Calculated properties

1. a-In–Ga–Zn–O with cation ratio In:Ga:Zn = 1:3:6, O atom (neighbours Ga at 1.83 Å (which has 4 O), Zn at 2.03 Å (4 O), In at 2.10 Å (6 O)), defect-free, quenched sample 7: DFT (r2SCAN) (remark: not checked against measurements; a learned potential made the glass) initial-state O 1s core-level shift (CLS) from the mean O binding energy in the defect-free film -0.32 eV
2. amorphous Ga-Zn oxide (Ga:Zn = 2:1), O atom (bonded to 2 Ga and 1 Zn; 3.83 Å from the defect) at interstitial H (charge -1; as H on metal; nearest metals Zn at 1.6 Å, Ga at 1.9 Å, Ga at 2.9 Å, Ga at 2.9 Å and Ga at 3.0 Å): LAK on r2SCAN geometries (remark: such values missed their lab check; a learned potential made the glass; usually not the lowest form at this charge) oxygen-17 quadrupolar coupling C_Q 4.95 MHz
3. cyclo[CH2CHCHCHCHCH]* decomposition to C6H6* and adsorbed atomic hydrogen on the (100) surface of rhodium: rev-vdW-DF2 (remark: this method missed its lab check; the saddle is mainly another motion than the bond's breaking) activation energy (Ea) relative to the adsorbed reactant state 0.22 eV
4. In substituting for P near the pseudomorphic In0.5Ga0.5As/InP(001) interface, 8.1 Å into the InP from interface 1, at a site bonded to 4 In: hybrid DFT (HSE06) (remark: one site in one model) net spin magnetic moment in charge state +1 3 Bohr magnetons, nearest-neighbor distance of the In atom, to In, charge state +1 2.846 Å, Q(In) from IAO analysis, charge state +1 -0.04 e, largest Hirshfeld atomic magnetic moment, on In, in charge state +1 0.85 Bohr magnetons
5. alpha-Al2O3 [R-3c], C on O's site next to Mg on Al's site, in its lowest form at each charge: hybrid DFT (HSE06) (remark: the supercell may bias an open shell's anisotropy; not checked against measurements) algebraically smallest eigenvalue of Pij, the elastic dipole tensor, in the 0 charge state (positive if the crystal expands) 8.0 eV, intermediate principal elastic dipole component, charge 0 (sign convention: positive = expansive) 14.1 eV, largest principal value of the elastic dipole tensor in charge state 0 (positive for lattice expansion) 24.0 eV
6. substitutional Co on an W site at the coincidence interface between tetragonal WSi2(110) and Si-terminated cubic 3C-SiC(111), one solute atom per 0.71 nm², matched at 4:9 surface cells, rotated by 0.2°, SiC strained by -1.7% and -2.5%: DFT-PBEsol (remark: not checked against measurements; an idealized interface, with no sites tried inside the SiC) energy change on moving the solute from a substitutional site in bulk WSi2 to the most stable segregation site -1.90 eV
7. O2 dissociation (O2* → 2 O*) on Ir(111) with 7.8 preadsorbed CO per nm², 1.03 nm² cell: harmonic transition-state theory on RPBE//rev-vdW-DF2 log10 of the forward rate constant in s⁻¹ at 200 °C 10.9, log10 of the forward rate constant in s⁻¹ at 300 °C 11.3, log10 of the forward rate constant in s⁻¹ at 400 °C 11.6, log10 of the backward rate constant in site⁻¹ s⁻¹ at 300 °C and unit coverages -5.7
8. amorphous LaAlO3, reaction La-O + CH3OH → La-OCH3 + H-O of one molecule with one La-O bond, at one 2.64 Å bond picked as typical, with the attacked La bonded to 7 O, and the leaving O to 2 Al and 1 La at angles of 92° and 113° to the bond: r2SCAN+rVV10 (remark: this method missed its lab check on reaction energies; a learned potential made the glass; other bonds change too; the search is unsure in glasses with a metal; the attacked bond doesn't fully break) reaction energy relative to the gas-phase molecule and the pristine glass (negative = exothermic) 2.05 eV
9. elementary step *MoO2I2 → *MoOI2 + *O on tetragonal-phase MoSi2(110) with mixed Mo/Si termination: r2SCAN+rVV10//rev-vdW-DF2 (remark: this method puts whole depositions too far uphill) ΔrE for separately adsorbed species -0.51 eV
10. monoclinic ZrO2 [No. 14], La–N complex (La_Zr–N_O), in its lowest form at each charge: DD-r2SCAN (remark: not checked against measurements) defect relaxation volume for q = 0 13.4 Å^3, rate of change of formation energy with (001) in-plane biaxial tensile strain at charge 0 -239 meV/%, slope of defect formation energy vs. axial tensile strain, uniaxial stress in the [100] direction, q = 0 -28 meV/%
11. a-In–Ga–Zn–O with cation ratio In:Ga:Zn = 1:1:2, H atom (neighbours Zn at 1.73 Å (which has 3 O), In at 1.97 Å (5 O); nearest O at 2.64 and 2.91 Å) at interstitial H (charge -1; as H on metal; nearest metals Zn at 1.7 Å, In at 2.0 Å, In at 2.8 Å, Zn at 3.1 Å and Ga at 3.4 Å): HSE06 on r2SCAN geometries (remark: such values missed their lab check, which had only other elements; a learned potential made the glass; usually not the lowest form at this charge) ²H quadrupole coupling constant C_Q 0.063 MHz, quadrupole asymmetry parameter η 0.18
12. GaAs, Cu–Ga complex (Cu_Ga–Ga_As), in its lowest form at each charge: DD-r2SCAN (-/2-) thermodynamic transition level above the valence band edge 0.66 eV, pressure coefficient of the (-1/-2) transition level relative to the valence band maximum 13 meV/GPa, rate of change with pressure of EC − ET for the (-1/-2) level 100 meV/GPa